DFT results

| formula | space group | system | functional | remark | substitution energy E_sub [eV] |
|---|---|---|---|---|---|
| SnGe5Se5Te | P3m1 | In substituting for Sn, 1 in 4 | DFT (PBEsol) | doubtful: it relaxed to a cell whose proportions differ from the given one's by over 8% | 0.17 |
| Cu2BiInSe4 | I-42m | substitutional Sb on the Bi site (Sb_Bi), site fraction 1/4 | PBEsol+D3(BJ) | doubtful: it includes the strain energy of another functional's geometry | 0.46 |
| Cu2HgSnTe4 | I-42m | substitutional Rh on the Sn site (Rh_Sn), site fraction 1/4 | WC | doubtful: it includes the strain energy of another functional's geometry | 1.23 |
| TiPdPb | F-43m | Sb substituting for Pb, 1 in 8 | DFT-LDA | doubtful: it includes the strain energy of another functional's geometry | -0.62 |
| Ni3C | R-3c | substitutional Cl on the C site (Cl_C), site fraction 1/8 | DFT (PBEsol) | - | 2.46 |
| InGa2As2Sb | I-4m2 | substitutional Mg on the Ga site (Mg_Ga), site fraction 1/10 | r2SCAN+D3(BJ) | doubtful | 0.08 |
| AuCu2GaTe4 | I-42m | substitutional Cd on the Ga site (Cd_Ga), site fraction 1/4 | DFT-LDA | doubtful: it includes the strain energy of another functional's geometry | 0.99 |
| Ga4P2AsSb | P2221 | substitutional Sn on the As site (Sn_As), site fraction 1/4 | HSE06 hybrid DFT | doubtful: it includes the strain energy of another functional's geometry | 2.16 |
| Ag6InSb | P-6m2 | substitutional Cu on the Ag site (Cu_Ag) (site 1 of 2), site fraction 1/18 | r2SCAN meta-GGA | doubtful | 0.34 |
| ZrIrSn | P-62c | substitutional In on the Sn site (In_Sn), site fraction 1/12 | r2SCAN+SOC | doubtful: it includes the strain energy of another functional's geometry | 0.23 |
| TaSe3 | P21/m | substitutional Y on the Ta site (Y_Ta) (site 2 of 2), site fraction 1/8 | MACE-MPA-0 (machine-learned potential) | doubtful: it includes the strain energy of another functional's geometry | -1.43 |
| Hf2PdSi2 | Immm | substitutional Al on the Si site (Al_Si), site fraction 1/16 | DFT (PBEsol) | - | 1.07 |
| WPt6Cu | P4/mmm | substitutional Ni on the Cu site (Ni_Cu), site fraction 1/4 | HSE06 hybrid DFT | doubtful: it includes the strain energy of another functional's geometry | -0.18 |
| Ti2NbSn | P42/mmc | substitutional Zr on the Nb site (Zr_Nb), site fraction 1/8 | DFT (PBEsol) | - | -0.16 |
| TaNi5 | F-43m | substitutional Cu on the Ni site (Cu_Ni) (16-fold site), site fraction 1/20 | DFT-LDA | doubtful: it includes the strain energy of another functional's geometry | 0.08 |
| YCoGe | P4/nmm | substitutional Ce on the Y site (Ce_Y), site fraction 1/8 | DFT (PBEsol) | - | 0.46 |
| Sr2CoPdN | P4/mmm | substitutional Hf on the Sr site (Hf_Sr), site fraction 1/12 | SevenNet-l3i5 (machine-learned potential) | - | -0.55 |
| RuSn2 | I4/mcm | As substituting for Sn, 1 in 16 | r2SCAN meta-GGA | - | 0.01 |
| Pb2CdS3 | Imm2 | P substituting for S (4-fold site), 1 in 15 | r2SCAN meta-GGA | - | 2.33 |
| Sr5MgZn2 | Fmmm | Ba substituting for Sr (9-fold site), 1 in 20 | PET-MAD-S 1.6 (machine-learned potential) | - | 0.03 |
| scheelite-type ZrSiO4 | - | substitutional Fe on the Si site (Fe_Si), site fraction 1/8 | r2SCAN meta-GGA | - | 5.46 |
| CdHg5Te6 | P1 | substitutional Au on the Hg site (Au_Hg) (site 3 of 5), site fraction 1/10 | r2SCAN meta-GGA | - | 0.72 |
| BaSrCa2Cu | P2/m | K substituting for Ba, 1 in 6 | DFT (PBEsol) | - | 0.27 |
| CaGe2O5 | P-1 | substitutional Ti on the Ge site (Ti_Ge) (site 2 of 3), site fraction 1/12 | r2SCAN+rVV10 | - | -4.60 |
| TaWSi4 | C2/m | substitutional Ge on the Si site (Ge_Si) (next to 5 Si, 4 Ta and 1 W), site fraction 1/24 | r2SCAN meta-GGA | - | 0.60 |
| NaHF2 | Pnnm | Hg substituting for Na, 1 in 8 | AM05 | doubtful: it includes the strain energy of another functional's geometry | 4.25 |
| Pb4SSe2Te | R3m | substitutional Sb on the Pb site (Sb_Pb) (next to 3 Se and 3 Te), site fraction 1/16 | r2SCAN meta-GGA | - | 1.68 |
| MnPtNi2N | P4/mmm | substitutional Cu on the Mn site (Cu_Mn), site fraction 1/8 | r2SCAN+rVV10 | - | 1.50 |
| CaOF | C2/m | substitutional N on the O site (N_O), site fraction 1/8 | MACE-MPA-0 (machine-learned potential) | - | 2.98 |
| NaLiBa2H6 | P4/mmm | substitutional Cd on the Na site (Cd_Na), site fraction 1/4 | r2SCAN+D3(BJ) | doubtful: it includes the strain energy of another functional's geometry | 1.80 |
| MoN | P63/mmc | substitutional Lu on the Mo site (Lu_Mo) (site 1 of 2), site fraction 1/16 | r2SCAN meta-GGA | - | -2.19 |
| AuCu3 | Pmmm | substitutional Pd on the Au site (Pd_Au), site fraction 1/8 | PET-MAD-S 1.6 (machine-learned potential) | - | -0.34 |